Computed values

| Crystal | Symmetry | Case | Functional | Remark | Result |
|---|---|---|---|---|---|
| BiGeTe3 | #162 | vacancy on the Te sublattice, in the growth that favours it most | r²SCAN+rVV10 with HSE06 band edges | further charges may be stable | formation energy with Fermi level at valence band top (charge 0) 1.10 eV; formation energy with Fermi level at valence band top (charge -2) 2.31 eV |
| luzonite-type InGa3P4 | #215 | vacancy on the Ga sublattice, in the growth that favours it most | r²SCAN with HSE06 band edges | further charges may be stable | formation energy with Fermi level at valence band top (charge +3) 1.68 eV; formation energy with Fermi level at valence band top (charge +2) 2.04 eV; formation energy with Fermi level at valence band top (charge +1) 2.04 eV; formation energy with Fermi level at valence band top (charge 0) 3.11 eV; formation energy with Fermi level at valence band top (charge -1) 4.11 eV; formation energy with Fermi level at valence band top (charge -2) 5.04 eV |
| wurtzite-stannite Cu2CdSnS4 | - | N substitutional on S, site 4b at 0.26 0.15 0.36, in the growth that favours it most | r²SCAN with HSE06 band edges | - | formation energy with Fermi level at valence band top (charge 0) 3.32 eV; formation energy with Fermi level at valence band top (charge -1) 3.41 eV |
| In(NO3)3 | #9 | vacancy on the O sublattice, site 4a at 0.52 0.47 0.71, in equilibrium with the phases into which the crystal would decompose | r²SCAN with HSE06 band edges | further charges may be stable | formation energy with Fermi level at valence band top (charge +1) -0.09 eV; formation energy with Fermi level at valence band top (charge 0) 0.92 eV |
| Bi4Ta2O11 | P-1 | Bi vacancy, site 2i at 0.26 0.37 0.02, in the growth that favours it most | r²SCAN with HSE06 band edges | - | formation energy with Fermi level at valence band top (charge -3) 6.69 eV |
| CaAg2O4 | #88 | N substitutional on O, in equilibrium with the phases into which the crystal would decompose | r²SCAN with HSE06 band edges | - | formation energy with Fermi level at valence band top (charge +2) 2.18 eV; formation energy with Fermi level at valence band top (charge +1) 3.14 eV; formation energy with Fermi level at valence band top (charge 0) 4.31 eV; formation energy with Fermi level at valence band top (charge -1) 6.83 eV |
| velikite (Cu2HgSnS4) | - | N substitutional on S, in the growth that favours it most | r²SCAN with HSE06 band edges | - | formation energy with Fermi level at valence band top (charge 0) 3.59 eV; formation energy with Fermi level at valence band top (charge -1) 3.62 eV |
| GeAs2Te4 | R-3m | Te vacancy, site 6c at 0 0 0.13, in the growth that favours it most | r²SCAN+rVV10 with HSE06 band edges | further charges may be stable | formation energy with Fermi level at valence band top (charge +2) 0.96 eV; formation energy with Fermi level at valence band top (charge +1) 1.30 eV; formation energy with Fermi level at valence band top (charge 0) 1.51 eV |
| paratellurite (TeO2) | - | Li in an interstitial position, in the growth that favours it most | r²SCAN with HSE06 band edges | - | formation energy with Fermi level at valence band top (charge +1) -1.13 eV |
| sphalerite (ZnS) | - | Al substitutional on Zn, in the growth that favours it most | r²SCAN with HSE06 band edges | further charges may be stable | formation energy with Fermi level at valence band top (charge +1) -1.99 eV; formation energy with Fermi level at valence band top (charge 0) 1.34 eV; formation energy with Fermi level at valence band top (charge -1) 5.45 eV |
| SrCa2Se3 | #164 | vacancy on the Se sublattice, site 1b at 0 0 0.5, in the growth that favours it most | r²SCAN+rVV10 with HSE06 band edges | further charges may be stable | formation energy with Fermi level at valence band top (charge +2) -3.26 eV; formation energy with Fermi level at valence band top (charge +1) -1.89 eV; formation energy with Fermi level at valence band top (charge 0) 0.51 eV |
| Sr4Se3S | #123 | Ho substitutional on Sr, site 1a at 0 0 0, in the growth that favours it most | r²SCAN+rVV10 with HSE06 band edges | further charges may be stable | formation energy with Fermi level at valence band top (charge +1) -2.16 eV |
| CuAlS2 | P-4m2 | Gd on Cu's site, in the growth that favours it most | r²SCAN with HSE06 band edges | further charges may be stable | formation energy with Fermi level at valence band top (charge +1) 2.43 eV; formation energy with Fermi level at valence band top (charge 0) 3.88 eV; formation energy with Fermi level at valence band top (charge -1) 6.51 eV; formation energy with Fermi level at valence band top (charge -2) 9.14 eV; formation energy with Fermi level at valence band top (charge -3) 12.60 eV |
| Rb2ZnH4 | #62 | Li in an interstitial position, in equilibrium with the phases into which the crystal would decompose | r²SCAN with HSE06 band edges | - | formation energy with Fermi level at valence band top (charge +1) -2.13 eV; formation energy with Fermi level at valence band top (charge 0) 2.04 eV; formation energy with Fermi level at valence band top (charge -1) 7.43 eV |
| HgBeSe2 | #33 | Li substitutional on Hg, in the growth that favours it most | r²SCAN with HSE06 band edges | further charges may be stable | formation energy with Fermi level at valence band top (charge -1) 0.85 eV |
| wurtzite-stannite Cu2ZnGeS4 | #31 | Cr substitutional on Zn, in the growth that favours it most | r²SCAN with HSE06 band edges | - | formation energy with Fermi level at valence band top (charge +2) 1.12 eV; formation energy with Fermi level at valence band top (charge +1) 0.56 eV; formation energy with Fermi level at valence band top (charge 0) 1.18 eV; formation energy with Fermi level at valence band top (charge -1) 2.60 eV |
| InAlP2 | P-4m2 | P vacancy, in the growth that favours it most | r²SCAN with HSE06 band edges | - | formation energy with Fermi level at valence band top (charge +3) 1.26 eV; formation energy with Fermi level at valence band top (charge +2) 1.48 eV; formation energy with Fermi level at valence band top (charge +1) 1.34 eV; formation energy with Fermi level at valence band top (charge 0) 2.82 eV; formation energy with Fermi level at valence band top (charge -1) 4.66 eV; formation energy with Fermi level at valence band top (charge -2) 6.81 eV |
| CdZn4Se5 | #160 | Se self-interstitial, in the growth that favours it most | r²SCAN with HSE06 band edges | - | formation energy with Fermi level at valence band top (charge +2) 1.85 eV; formation energy with Fermi level at valence band top (charge +1) 1.75 eV; formation energy with Fermi level at valence band top (charge 0) 2.12 eV; formation energy with Fermi level at valence band top (charge -1) 4.21 eV; formation energy with Fermi level at valence band top (charge -2) 6.33 eV |
| B-Ta2O5 | C2/c | interstitial Ru, in the growth that favours it most | r²SCAN with HSE06 band edges | further charges may be stable | formation energy with Fermi level at valence band top (charge +4) -8.23 eV; formation energy with Fermi level at valence band top (charge +3) -6.38 eV; formation energy with Fermi level at valence band top (charge +2) -4.23 eV; formation energy with Fermi level at valence band top (charge +1) -0.32 eV; formation energy with Fermi level at valence band top (charge 0) 3.71 eV |
| CdSnAsP | #24 | P antisite on the As site, in the growth that favours it most | r²SCAN+rVV10 with HSE06 band edges | - | formation energy with Fermi level at valence band top (charge 0) 0.01 eV |
| Cu2CdSiSe3S | #8 | vacancy on the Si sublattice, in the growth that favours it most | r²SCAN with HSE06 band edges | further charges may be stable | formation energy with Fermi level at valence band top (charge +2) 2.62 eV; formation energy with Fermi level at valence band top (charge +1) 3.14 eV; formation energy with Fermi level at valence band top (charge 0) 3.91 eV; formation energy with Fermi level at valence band top (charge -1) 4.92 eV; formation energy with Fermi level at valence band top (charge -3) 6.62 eV; formation energy with Fermi level at valence band top (charge -4) 8.67 eV |
| Ba3(BO3)As | #194 | Fe substitutional on Ba, site 2b at 0 0 0.25, in the growth that favours it most | r²SCAN with HSE06 band edges | - | formation energy with Fermi level at valence band top (charge 0) 2.79 eV; formation energy with Fermi level at valence band top (charge -1) 4.48 eV; formation energy with Fermi level at valence band top (charge -2) 6.62 eV |
| Zn2TeSe | P3m1 | Nd on Zn's site, site 1a at 0 0 0, in the growth that favours it most | r²SCAN+rVV10 with HSE06 band edges | - | formation energy with Fermi level at valence band top (charge +1) 0.21 eV; formation energy with Fermi level at valence band top (charge 0) 1.69 eV; formation energy with Fermi level at valence band top (charge -1) 3.87 eV |
| scheelite-type YVO4 | - | vanadium self-interstitial, in the growth that favours it most | r²SCAN with HSE06 band edges | - | formation energy with Fermi level at valence band top (charge -1) 5.20 eV |